Computed values

## K3MgCd2F9 (space group P-3m1)
HSEsol results
remark: doubtful: it includes the strain energy of another functional's geometry
energy of mixing from KMgF3 and KCdF3 in the Pm-3m structure: 1.121 meV/atom

## cubic perovskite barium zirconium oxide, neutral Ba interstitial, vs. pure elements, 40 atoms/cell
PET-OMat-S (machine-learned potential) results
formation energy: 9.31 eV